With HSE06, we obtain for WPd₂ (space group Immm) ((001) plane strained biaxially by +1%) (remark: without LO-TO splitting) an ω_max(Γ) of 229 cm⁻¹. Calculations on Ni2CuIn3 (space group P-3m1) with r2SCAN (remark: without LO-TO splitting) yield an ω_max(Γ) of 179 cm⁻¹. Calculations on PbTi₂O₅ (space group C2) with PBEsol (remark: without LO-TO splitting) yield an ω_max(Γ) of 801 cm⁻¹. With PBEsol, we obtain for Zn₃SnS₄ (space group P4/mmm) (remark: without LO-TO splitting) an ω_max(Γ) of 303 cm⁻¹. Calculations on TiNi₂ (space group Fd3̄m) (uniaxially strained by +0.8% along [001]) with PET-OMAD-S (machine-learned potential) (remark: without LO-TO splitting) yield an ω_max(Γ) of 414 cm⁻¹. Calculations on Y2Ni2GeSi (space group P-6m2) (on the lattice of La2Ni2GeSi) with PBEsol (remark: without LO-TO splitting) yield an ω_max(Γ) of 305 cm⁻¹. With PBEsol, we obtain for Ti2V2W3 (space group R-3m) (remark: without LO-TO splitting) an ω_max(Γ) of 266 cm⁻¹. Calculations on ordered BaSe₀.₂₅Te₀.₇₅ (space group Pmmm) (under 1.5 GPa) with PBEsol (remark: without LO-TO splitting) yield an ω_max(Γ) of 126 cm⁻¹. With PBEsol, we obtain for Mn₂RhB₂ (space group Cmmm) (remark: without LO-TO splitting) an ω_max(Γ) of 784 cm⁻¹. Calculations on MgAg₂GeSe₄ (space group I4̄) (uniaxial [100] strain of +1.6%, laterally clamped) with PET-MAD-S 1.6 (machine-learned potential) (remark: without LO-TO splitting) yield an ω_max(Γ) of 278 cm⁻¹. Calculations on RbCdP (space group P6₃/mmc) with PET-OMAD-S (machine-learned potential) (remark: without LO-TO splitting) yield an ω_max(Γ) of 267 cm⁻¹. Calculations on RbTl2NbSe4 (space group I-42m) (at 1 GPa) with PBEsol (remark: without LO-TO splitting) yield an ω_max(Γ) of 315 cm⁻¹. With MACE-MPA-0 (machine-learned potential), we obtain for NbRuIrMo (space group Pmmm) (remark: without LO-TO splitting) an ω_max(Γ) of 195 cm⁻¹. With HSE06, we obtain for L12 Pt₃Ag ((001) plane strained biaxially by +1.6%) (remark: without LO-TO splitting) an ω_max(Γ) of 202 cm⁻¹. Calculations on Cd₆ZnS₇ (space group R3m) with Stillinger-Weber (force field) (remark: without LO-TO splitting) yield an ω_max(Γ) of 441 cm⁻¹. Calculations on SrCaSc₄O₈ (space group F4̄3m) with HSE06 (remark: without LO-TO splitting) yield an ω_max(Γ) of 652 cm⁻¹.